Simulation summary

Task: estimate the HSE06 on r²SCAN+rVV10 geometries result for a T-phase (P42/nmc) HfO<sub>2</sub> (110) film with 2 layers of metal ions and vacuum on both sides (indexed with a = 3.6 Å, b = 3.6 Å, c = 5.2 Å, slab cell relaxed in plane, per-area values normalized to the as-cut area, no adsorbates) (remark: not checked against measurements; the film left that phase as it relaxed, and what it became depends on the search).
Answer: surface excess energy per unit area relative to the parent crystal, averaged over both sides 0.573 J/m^2, E − E(bulk monoclinic P21/c) 619.7 meV per cation and magnitude of the vacuum potential step across the slab 0.00 eV

Task: estimate the HSE06 on r²SCAN+rVV10 geometries result for a free-standing (011) film of 3 cation layers cut from antipolar orthorhombic (Pbca) Hf0.5Zr0.5O2 (indexed on a 10.0 × 5.2 × 5.1 Å cell, Hf and Zr in alternate planes, bare) (remark: not checked against measurements; the film left that phase as it relaxed, and what it became depends on the search).
Answer: surface excess energy per unit area relative to the parent crystal, averaged over both sides 1.204 J/m^2 and magnitude of the vacuum potential step across the slab 0.02 eV

Task: estimate the LDA on r²SCAN+rVV10 geometries result for a (0001) slab in vacuum with 6 cation layers cleaved from bulk wurtzite ZnO (space group P6_3mc) ((2×2) cell, NH<sub>2</sub>⁻(ads) on the (+) face, H⁺(ads) on the (−) face, 4 of each per 36 Å²) (remark: not checked against measurements; includes the effect of the field from its faces' net charge).
Answer: surface excess energy per unit area relative to the parent crystal and gaseous NH<sub>3</sub> at 0 K, averaged over both sides 0.744 J/m^2 and ΔE vs. bulk WZ (P63mc) + free NH<sub>3</sub> at 0 K 140.0 meV per cation